Calculated properties

crystal, space group, system, method, result
NiPt3, Pmmm, on the lattice of NiCu3, DFT (r2SCAN), mean distance to the nearest neighbour 2.450 Å; mean distance from the Pt site to its 12 nearest neighbours 2.513 Å
ordered Cd0.2Zn0.8O, #139, on the lattice of MgZn4O5, hybrid DFT (HSE06), mean distance to the nearest neighbour 2.057 Å; mean distance from the Cd site to its 6 nearest neighbours 2.181 Å
TaTiGe, #189, on the lattice of ZrTiGe, DFT (r2SCAN), mean distance to the nearest neighbour 2.698 Å; mean distance from the Ta site to its 11 nearest neighbours 3.003 Å
Sr6S5, #12, on the lattice of Ca6S5, DFT (r2SCAN), mean distance to the nearest neighbour 2.840 Å; mean distance from the Sr site to its 5 nearest neighbours 2.854 Å
MoNi, #51, +6.75% shear strain between [001] and [100], DFT (r2SCAN), mean distance to the nearest neighbour 2.528 Å; shortest distance from Ni to its first shell of neighbours 2.477 Å; longest distance from Ni to its first shell of neighbours 2.735 Å
VFe4AlSi2, #166, "-2.25% biaxial strain in the (10-10) plane, other dimensions held", hybrid DFT (HSE06), mean distance to the nearest neighbour 2.328 Å; shortest distance from V to its first shell of neighbours 2.314 Å; longest distance from V to its first shell of neighbours 2.370 Å
tungsten monoboride, #141, on the lattice of VB, DFT (r2SCAN), mean distance to the nearest neighbour 2.007 Å; mean distance from the W site to its 7 nearest neighbours 2.240 Å
Pb3Zn2Se5, #160, on the lattice of Pb3Zn2S5, r2SCAN+rVV10, mean distance to the nearest neighbour 2.548 Å; mean distance from the Se site to its first shell of neighbours 2.522 Å
CaAg3B, P-6m2, on the lattice of CaPt3B, DFT (r2SCAN), mean distance to the nearest neighbour 2.366 Å; mean distance from the Ag site to its 2 nearest neighbours 2.206 Å
TiRhAl2, P-6m2, on the lattice of TiAgAl2, DFT (r2SCAN), mean distance to the nearest neighbour 2.679 Å; mean distance from the Rh site to its 12 nearest neighbours 2.752 Å
BaTa2As2O11, #166, "+2.4% biaxial strain in the (11-20) plane, other dimensions held", DFT (r2SCAN), mean distance to the nearest neighbour 1.834 Å; longest distance from O to its first shell of neighbours 1.905 Å
Sr2BeAs2, #36, on the lattice of Sr2BeP2, DFT (r2SCAN), mean distance to the nearest neighbour 2.558 Å; mean distance from the As site to its first shell of neighbours 2.260 Å
PtRh3, P4/mmm, on the lattice of PtAu3, DFT (r2SCAN), mean distance to the nearest neighbour 2.829 Å; mean distance from the Rh site to its 12 nearest neighbours 2.866 Å
RbInO2, R-3m, on the lattice of KInO2, DFT (r2SCAN), mean distance to the nearest neighbour 2.336 Å; mean distance from the Rb site to its 6 nearest neighbours 2.736 Å
Ta2Ti2GeSi, P4mm, +0.75% shear strain between [110] and [001], DFT (r2SCAN), mean distance to the nearest neighbour 2.609 Å; shortest distance from Si to its first shell of neighbours 2.604 Å; longest distance from Si to its first shell of neighbours 2.659 Å
Cu2AlBS4, #82, "+1.6% biaxial strain in the (001) plane, other dimensions held", hybrid DFT (HSE06), mean distance to the nearest neighbour 2.094 Å; shortest distance from Cu to its first shell of neighbours 2.322 Å; longest distance from Cu to its first shell of neighbours 2.389 Å